DFT results

the gas-phase protolysis Rh(CH2CHCH2)3 + HN(CH3)2 → Rh(CH2CHCH2)2(N(CH3)2) + CH3CHCH2 was studied in transition-state theory with Eckart tunneling on ωB97M-V//ωB97X-D3(BJ) (remark: this method missed its lab check on rates), where its log10 of the per-collision reaction probability at 100 °C in the high-pressure limit equals -17.9, its log10 of the per-collision reaction probability at 200 °C in the high-pressure limit equals -15.5, its log10 of the per-collision reaction probability at 300 °C in the high-pressure limit equals -13.9 and its log10 of the per-collision reaction probability at 400 °C in the high-pressure limit equals -12.7.

Within transition-state theory with Eckart tunneling on ωB97M-V//ωB97X-D3(BJ), the gas-phase abstraction pathway from SiH3N(CH3)2 + OH to SiH2N(CH3)2 + H2O (remark: overstated, as the saddle lies below the reactants) is found to have a log10 of the per-collision reaction probability at 100 °C in the high-pressure limit of -2.7, a log10 of the per-collision reaction probability at 200 °C in the high-pressure limit of -2.9, a log10 of the per-collision reaction probability at 300 °C in the high-pressure limit of -3.0 and a log10 of the per-collision reaction probability at 400 °C in the high-pressure limit of -3.0.

the reaction Si(OCH3)4(g) + Si2H6(g) → CH3OSi(OCH3)(SiH3)OCH3(g) + SiH3OCH3(g) was studied in transition-state theory with Eckart tunneling on ωB97M-V//ωB97X-D3(BJ) (remark: not checked against measurements), where its log10 of the per-collision reaction probability at 100 °C in the high-pressure limit equals -31.5, its log10 of the per-collision reaction probability at 200 °C in the high-pressure limit equals -26.1, its log10 of the per-collision reaction probability at 300 °C in the high-pressure limit equals -22.6 and its log10 of the per-collision reaction probability at 400 °C in the high-pressure limit equals -20.0.

Within transition-state theory with Eckart tunneling on ωB97M-V//ωB97X-D3(BJ), the gas-phase abstraction Pt(acac)2 + H → Pt(CH3C(O)CHC(CH2)O)(acac) + H2 (acac: acetylacetonate) (remark: not checked against measurements) is found to have a log10 of the per-collision reaction probability at 100 °C in the high-pressure limit of -5.6, a log10 of the per-collision reaction probability at 200 °C in the high-pressure limit of -4.8, a log10 of the per-collision reaction probability at 300 °C in the high-pressure limit of -4.3 and a log10 of the per-collision reaction probability at 400 °C in the high-pressure limit of -3.9.

the gas-phase reaction MoH2Cp2 + Si(OH)(OSiH3)3 → MoH(OSi(OSiH3)3)Cp2 + H2 (second reactant: a molecular model of a lone silanol; surface modeled: silica) was studied in transition-state theory with Eckart tunneling on ωB97M-V//ωB97X-D3(BJ) (remark: not checked against measurements), where its log10 of the per-collision reaction probability at 100 °C in the high-pressure limit equals -27.5, its log10 of the per-collision reaction probability at 200 °C in the high-pressure limit equals -23.1, its log10 of the per-collision reaction probability at 300 °C in the high-pressure limit equals -20.3 and its log10 of the per-collision reaction probability at 400 °C in the high-pressure limit equals -18.2.

the gas-phase oxidative addition RhCl(PF3)2 + NH3 → RhH(NH2)Cl(PF3)2 was studied in transition-state theory with Eckart tunneling on ωB97M-V//ωB97X-D3(BJ) (remark: this method missed its lab check on rates; may be far slower at low pressure; the pair may be trapped as a complex), where its log10 of the per-collision reaction probability at 100 °C in the high-pressure limit equals -12.5, its log10 of the per-collision reaction probability at 200 °C in the high-pressure limit equals -10.8, its log10 of the per-collision reaction probability at 300 °C in the high-pressure limit equals -9.7 and its log10 of the per-collision reaction probability at 400 °C in the high-pressure limit equals -8.9.

Within transition-state theory with Eckart tunneling on ωB97M-V//ωB97X-D3(BJ), the gas-phase protolysis Ni(CH2CHCH2)Cp + HCOOH → Ni(HCOO)Cp + CH3CHCH2 (remark: this method missed its lab check on rates; needs a change of spin, so may be far slower) is found to have a log10 of the per-collision reaction efficiency for the triplet channel at 100 °C in the high-pressure limit of -8.8, a log10 of the per-collision reaction efficiency for the triplet channel at 200 °C in the high-pressure limit of -7.9, a log10 of the per-collision reaction efficiency for the triplet channel at 300 °C in the high-pressure limit of -7.3 and a log10 of the per-collision reaction efficiency for the triplet channel at 400 °C in the high-pressure limit of -6.9.

the gas-phase ligand exchange Ga(CH3)3 + SiH3N(CH3)2 → Ga(N(CH3)2)(CH3)2 + SiH3CH3 was studied in transition-state theory with Eckart tunneling on ωB97M-V//ωB97X-D3(BJ) (remark: not checked against measurements), where its log10 of the per-collision reaction probability at 100 °C in the high-pressure limit equals -14.7, its log10 of the per-collision reaction probability at 200 °C in the high-pressure limit equals -13.0, its log10 of the per-collision reaction probability at 300 °C in the high-pressure limit equals -11.9 and its log10 of the per-collision reaction probability at 400 °C in the high-pressure limit equals -11.1.

Within transition-state theory on r2SCAN+rVV10, the reaction Mo(C6H6)2 → C12H11Mo* + H* (by C-H scission) at a full inhibitor layer of aniline (bound by aniline → C6H6N* + ½ H2; 2.6 per nm²), less one molecule per cell, on Mo(110) (clean surface) (10 Pa gas pressure, 1.54 nm² cell) (remark: not checked against measurements; a structure isn't fully relaxed; with estimated vibrations) is found to have a log10 γ (γ = reaction probability per collision) at 250 °C of 0.0.

The reaction O-H* + Ru(EtCp)(NC4H4) → O-Ru(EtCp)* + pyrrole (Ru(EtCp)(NC4H4) = (ethylcyclopentadienyl)(pyrrolyl)ruthenium) at a full inhibitor layer of bis(dimethylamino)dimethylsilane (bound by SiMe2(NMe2)2 + H* → SiC4H12N* + C2H7N; 2.1 per nm²), less one molecule per cell, on amorphous SiO2 film surface with an areal OH density of 4.1/nm² (10 Pa gas pressure, 1.45 nm² cell) was studied in transition-state theory on r2SCAN+rVV10 (remark: not checked against measurements; no saddle was found; one patch of a glass that a learned potential made; the products lie above the transition state; the reference layer relaxed to a lower form; the slab has a lower form; with estimated vibrations), where its log10 γ (γ = reaction probability per collision) at 250 °C equals -11.5.

Within transition-state theory on rev-vdW-DF2//r2SCAN+rVV10, the reaction OH* + EtOH → OEt* + H2O (EtOH = ethanol) on hydroxylated monoclinic ZrO2(-111), with 4.5 bridging OH per nm² (1.33 nm² cell, gas at 10 Pa) (remark: this method missed its lab check on sticking probabilities; an upper limit; no saddle was found) is found to have a log10 γ (γ = reaction probability per collision) at 250 °C of -0.1.

Within transition-state theory with Eckart tunneling on ωB97M-V//ωB97X-D3(BJ), the gas-phase ligand exchange Cu(dmap)2 + Si2H6 → CuH(dmap) + CH3N(CH3)CH2CH(CH3)OSiH2SiH3 (dmap: 1-dimethylamino-2-propoxide) (remark: not checked against measurements) is found to have a log10 of the per-collision reaction probability at 100 °C in the high-pressure limit of -8.4, a log10 of the per-collision reaction probability at 200 °C in the high-pressure limit of -7.9, a log10 of the per-collision reaction probability at 300 °C in the high-pressure limit of -7.5 and a log10 of the per-collision reaction probability at 400 °C in the high-pressure limit of -7.2.

the formation of Mo(NH2NH)(OH)F4 from MoOF4 and N2H4 via gas-phase addition was studied in transition-state theory with Eckart tunneling on ωB97M-V//ωB97X-D3(BJ) (remark: not checked against measurements; may be far slower at low pressure), where its log10 of the per-collision reaction probability at 100 °C in the high-pressure limit equals -14.5, its log10 of the per-collision reaction probability at 200 °C in the high-pressure limit equals -12.9, its log10 of the per-collision reaction probability at 300 °C in the high-pressure limit equals -11.7 and its log10 of the per-collision reaction probability at 400 °C in the high-pressure limit equals -10.8.

the gas-phase ligand-exchange reaction PtCl2(CO)2 + SiH3N(CH3)2 → Pt(N(CH3)2)Cl(CO)2 + SiH3Cl was studied in transition-state theory with Eckart tunneling on ωB97M-V//ωB97X-D3(BJ) (remark: not checked against measurements), where its log10 of the per-collision reaction probability at 100 °C in the high-pressure limit equals -13.9, its log10 of the per-collision reaction probability at 200 °C in the high-pressure limit equals -12.5, its log10 of the per-collision reaction probability at 300 °C in the high-pressure limit equals -11.6 and its log10 of the per-collision reaction probability at 400 °C in the high-pressure limit equals -10.9.

Within transition-state theory with Eckart tunneling on ωB97M-V//ωB97X-D3(BJ), the gas-phase abstraction Rh(MeCp)(chd) + H → Rh(cyclo[C(CH2)CHCHCHCH])(chd) + H2 (chd: 1,3-cyclohexadiene) (remark: not checked against measurements) is found to have a log10 of the per-collision reaction probability at 100 °C in the high-pressure limit of -6.4, a log10 of the per-collision reaction probability at 200 °C in the high-pressure limit of -5.7, a log10 of the per-collision reaction probability at 300 °C in the high-pressure limit of -5.2 and a log10 of the per-collision reaction probability at 400 °C in the high-pressure limit of -4.9.

Within transition-state theory on HSE06-D3(BJ)//r2SCAN+rVV10, the reaction N-H* + MoCl5 → N-MoCl4* + HCl on a-Si3N4 slab terminated by NH2 (4.3 nm⁻²) and NH (4.3 nm⁻²) (10 Pa gas pressure, 1.16 nm² cell) (remark: r2SCAN+rVV10 missed its lab check on sticking probabilities; its edge-sharing tetrahedra may be unusually reactive; one patch of a glass that a learned potential made; the slab has a lower form) is found to have a log10 γ (γ = reaction probability per collision) at 250 °C of 0.0.

the bimolecular gas-phase addition [Ta((CH3)3CN)(N(CH3)2)3] + NH3 → [Ta((CH3)3CNH)(N(CH3)2)3(NH2)] was studied in transition-state theory with Eckart tunneling on ωB97M-V//ωB97X-D3(BJ) (remark: not checked against measurements; may be far slower at low pressure), where its log10 of the per-collision reaction probability at 100 °C in the high-pressure limit equals -11.7, its log10 of the per-collision reaction probability at 200 °C in the high-pressure limit equals -10.3, its log10 of the per-collision reaction probability at 300 °C in the high-pressure limit equals -9.3 and its log10 of the per-collision reaction probability at 400 °C in the high-pressure limit equals -8.5.

Within transition-state theory with Eckart tunneling on ωB97M-V//ωB97X-D3(BJ), the gas-phase ligand exchange IrF6 + Al(CH3)2Cl → IrClF5 + Al(CH3)2F (remark: not checked against measurements; in ωB97M-V at 300 °C it's limited by collisions, so only an upper bound; overstated, as the saddle lies below the reactants; the pair may be trapped as a complex; strong spin-orbit coupling is left out) is found to have a log10 of the per-collision reaction probability at 100 °C in the high-pressure limit of 0.0, a log10 of the per-collision reaction probability at 200 °C in the high-pressure limit of 0.0, a log10 of the per-collision reaction probability at 300 °C in the high-pressure limit of 0.0 and a log10 of the per-collision reaction probability at 400 °C in the high-pressure limit of 0.0.

the gas-phase reaction Zr(N(CH3)2)4 + HOSiH2OSiH2OH → Zr(OSiH2OSiH2OH)(N(CH3)2)3 + HN(CH3)2 (path: proton relay through the neighboring OH; second reactant: a molecular model of a pair of neighbouring silanols; surface modeled: silica) was studied in transition-state theory with Eckart tunneling on ωB97M-V//ωB97X-D3(BJ) (remark: not checked against measurements; the direct proton transfer may be lower; overstated, as the saddle lies below the reactants), where its log10 of the per-collision reaction probability at 100 °C in the high-pressure limit equals -0.1, its log10 of the per-collision reaction probability at 200 °C in the high-pressure limit equals -1.2, its log10 of the per-collision reaction probability at 300 °C in the high-pressure limit equals -2.3 and its log10 of the per-collision reaction probability at 400 °C in the high-pressure limit equals -3.2.

The reaction [C5H4N]* + Ru(EtCp)2 → EtCp* + [C5H4N]Ru(EtCp)* (Ru(EtCp)2 = bis(ethylcyclopentadienyl)ruthenium) at a full inhibitor layer of pyridine (bound by pyridine → C5H4N* + ½ H2; 4.5 per nm²), less one molecule per cell, on clean (100)-oriented TiN surface (10 Pa gas pressure, 1.78 nm² cell) was studied in transition-state theory on rev-vdW-DF2//r2SCAN+rVV10 (remark: not checked against measurements; a structure isn't fully relaxed; from a constrained structure, not a true saddle; with estimated vibrations), where its log10 γ (γ = reaction probability per collision) at 250 °C equals -58.3.

Within transition-state theory on r2SCAN+rVV10, the reaction SiH(NMe2)3 → Si(NMe2)3* + H* (SiH(NMe2)3 = tris(dimethylamino)silane) at a full inhibitor layer of butanethiol (bound by BuSH → C4H9* + S* + ½ H2; 2.7 per nm²), less one molecule per cell, on W(110) (clean surface) (10 Pa gas pressure, 1.48 nm² cell) (remark: not checked against measurements; the inhibitors move aside, over an unknown barrier; with estimated vibrations) is found to have a log10 γ (γ = reaction probability per collision) at 250 °C of 0.0.

Within transition-state theory with Eckart tunneling on ωB97M-V//ωB97X-D3(BJ), the reaction TaCl5(g) + SiH2Cl2(g) → Ta(SiHCl2)Cl4(g) + HCl(g) (remark: not checked against measurements) is found to have a log10 of the per-collision reaction probability at 100 °C in the high-pressure limit of -26.7, a log10 of the per-collision reaction probability at 200 °C in the high-pressure limit of -22.1, a log10 of the per-collision reaction probability at 300 °C in the high-pressure limit of -19.1 and a log10 of the per-collision reaction probability at 400 °C in the high-pressure limit of -17.0.

the gas-phase reaction RuCp2 + SiF(OSiH3)3 → RuCpF + Si(OSiH3)3(cyclo[CHCHCHCHCH]) (second reactant: a molecular model of a fluoride; surface modeled: silica) was studied in transition-state theory with Eckart tunneling on ωB97M-V//ωB97X-D3(BJ) (remark: not checked against measurements; in ωB97M-V at 300 °C it's limited by the products' separation, so only an upper bound), where its log10 of the per-collision reaction probability at 100 °C in the high-pressure limit equals -49.7, its log10 of the per-collision reaction probability at 200 °C in the high-pressure limit equals -38.7, its log10 of the per-collision reaction probability at 300 °C in the high-pressure limit equals -31.6 and its log10 of the per-collision reaction probability at 400 °C in the high-pressure limit equals -26.5.

The reaction OH* + AcOH → OAc* + H2O (AcOH = acetic acid) on Co native oxide surface model: wurtzite CoO(0001), 5.7 OH/nm², all bridging (10 Pa gas pressure, 1.40 nm² cell) was studied in transition-state theory on HSE06-D3(BJ)//r2SCAN+rVV10 (remark: r2SCAN+rVV10 missed its lab check on sticking probabilities; an upper limit; no saddle was found; with estimated vibrations), where its log10 γ (γ = reaction probability per collision) at 250 °C equals 0.0.

Within transition-state theory on ωB97M-V//r2SCAN+rVV10, the reaction OH* + MeSH → SMe* + H2O (MeSH = methanethiol) on amorphous Al2O3 film surface with an areal OH density of 7.2/nm² (10 Pa gas pressure, 1.11 nm² cell) (remark: r2SCAN+rVV10 missed its lab check on sticking probabilities; no saddle was found; one patch of a glass that a learned potential made; the slab has a lower form) is found to have a log10 γ (γ = reaction probability per collision) at 250 °C of -8.0.

the gas-phase reaction SiCl(CH3)3 + SiF(OSiH3)3 → SiF(CH3)3 + SiCl(OSiH3)3 (second reactant: a molecular model of a fluoride; surface modeled: silica) was studied in transition-state theory with Eckart tunneling on ωB97M-V//ωB97X-D3(BJ) (remark: not checked against measurements), where its log10 of the per-collision reaction probability at 100 °C in the high-pressure limit equals -27.1, its log10 of the per-collision reaction probability at 200 °C in the high-pressure limit equals -22.7, its log10 of the per-collision reaction probability at 300 °C in the high-pressure limit equals -19.8 and its log10 of the per-collision reaction probability at 400 °C in the high-pressure limit equals -17.8.

Within transition-state theory with Eckart tunneling on ωB97M-V//ωB97X-D3(BJ), the exchange reaction TiCl4(g) + SiH2I2(g) → TiCl3I(g) + SiH2ClI(g) (remark: not checked against measurements) is found to have a log10 of the per-collision reaction probability at 100 °C in the high-pressure limit of -20.1, a log10 of the per-collision reaction probability at 200 °C in the high-pressure limit of -17.0, a log10 of the per-collision reaction probability at 300 °C in the high-pressure limit of -15.0 and a log10 of the per-collision reaction probability at 400 °C in the high-pressure limit of -13.5.

the gas-phase reaction MoO2Br2 + SiH3NHSiH3 → MoO(N(SiH3)2)(OH)Br2 (second reactant: a molecular model of an imide bridge; surface modeled: silicon nitride) was studied in transition-state theory with Eckart tunneling on ωB97M-V//ωB97X-D3(BJ) (remark: not checked against measurements), where its log10 of the per-collision reaction probability at 100 °C in the high-pressure limit equals -20.8, its log10 of the per-collision reaction probability at 200 °C in the high-pressure limit equals -17.9, its log10 of the per-collision reaction probability at 300 °C in the high-pressure limit equals -15.9 and its log10 of the per-collision reaction probability at 400 °C in the high-pressure limit equals -14.5.

the gas-phase reaction Si(CH3)3(NHSi(CH3)3) + SiH3NHSiH3 → Si(CH3)3(N(SiH3)2) + Si(CH3)3(NH2) (second reactant: a molecular model of an imide bridge; surface modeled: silicon nitride) was studied in transition-state theory with Eckart tunneling on ωB97M-V//ωB97X-D3(BJ) (remark: not checked against measurements), where its log10 of the per-collision reaction probability at 100 °C in the high-pressure limit equals -27.3, its log10 of the per-collision reaction probability at 200 °C in the high-pressure limit equals -23.2, its log10 of the per-collision reaction probability at 300 °C in the high-pressure limit equals -20.5 and its log10 of the per-collision reaction probability at 400 °C in the high-pressure limit equals -18.6.

The reaction TiI4 → TiI3* + I* on Ru(0001) (clean surface) (10 Pa gas pressure, 1.01 nm² cell) was studied in transition-state theory on r2SCAN+rVV10 (remark: this method missed its lab check on sticking probabilities; a lower path may exist), where its log10 γ (γ = reaction probability per collision) at 250 °C equals 0.0.

Within transition-state theory with Eckart tunneling on ωB97M-V//ωB97X-D3(BJ), the gas-phase oxidative addition Pt(CH3)2(CO) + H2 → PtH2(CH3)2(CO) (remark: this method missed its lab check on rates; needs a change of spin, so may be far slower; may be far slower at low pressure; a path in another spin may be far faster; strong spin-orbit coupling is left out) is found to have a log10 of the per-collision reaction efficiency for the triplet channel at 100 °C in the high-pressure limit of -29.7, a log10 of the per-collision reaction efficiency for the triplet channel at 200 °C in the high-pressure limit of -24.0, a log10 of the per-collision reaction efficiency for the triplet channel at 300 °C in the high-pressure limit of -20.2 and a log10 of the per-collision reaction efficiency for the triplet channel at 400 °C in the high-pressure limit of -17.6.

Within transition-state theory with Eckart tunneling on ωB97M-V//ωB97X-D3(BJ), the gas-phase abstraction pathway from SiH2Cl2 + CH3 to SiH2Cl + CH3Cl is found to have a log10 of the per-collision reaction probability at 100 °C in the high-pressure limit of -22.4, a log10 of the per-collision reaction probability at 200 °C in the high-pressure limit of -18.3, a log10 of the per-collision reaction probability at 300 °C in the high-pressure limit of -15.5 and a log10 of the per-collision reaction probability at 400 °C in the high-pressure limit of -13.6.